Simulation summary

formula & case & functional & remark & ¹⁷O C_Q [MHz] & asymmetry parameter η of the electric field gradient tensor \\
\hline
a-InGaZnO4 model prepared by cooling at 3 K/ps & O atom (bonded to 2 In and 1 Ga at 1.84 to 2.15 Å), quenched sample no. 3, free of defects & DFT (r2SCAN) & such values missed their lab check; a learned potential made the glass & 5.21 & 0.24 \\